DFT results

Calculations on ordered InTe0.5S0.5 (Ama2) (at 6 GPa) with DFT-LDA yield a lattice constant a of 6.562 Å, a lattice parameter b of 10.65 Å, a unit-cell parameter c of 10.61 Å, a volumetric mass density of 6.976 g/cm^3, a mean distance to the closest neighbouring atom of 2.704 Å and a d_min(In–first shell) of 2.472 Å.

With r2SCAN meta-GGA, we obtain for LiHS (Ama2) (+6.75% shear deformation between [001] and [010]) (remark: without LO-TO splitting) a highest optical phonon frequency at Γ of 2667 cm^-1.